First-principles data

When the vacancy–F complex (VO–FO) in hexagonal lanthanum(III) oxide in #164 (charge -2, spin 3/2, on the O site with 6 La at a mean 2.73 Å and the O site with 4 La at a mean 2.39 Å, about Cs symmetry, nucleus: La with 6 O at 2.41 to 2.86 Å, 3.69 Å from the atom with the most spin) is calculated with HSE (remark: hardly checked against measurements for such a metal; the ground state is unsure; the orbital term is left out, and may be large; the isotropic part lacks core polarization), the isotropic part of the ¹³⁹La hyperfine tensor is -19.4 MHz and the anisotropic HF constant b of ¹³⁹La (defined by A∥ = a + 2b) is 0.76 MHz.